First-principles data

wurtzite GaN [P63mc], Sc on Ga's site next to interstitial H, net spin 1 μB at charge 0 and 0 μB at charge -1 by HISS (remark: one charge is never the lowest (negative U); the pair isn't bound at some charges) => mass-weighted lattice relaxation ΔQ between the 0 and -1 charge states 2.01 amu^½ Å, largest shift in atomic position between the relaxed 0 and -1 charge states 0.29 Å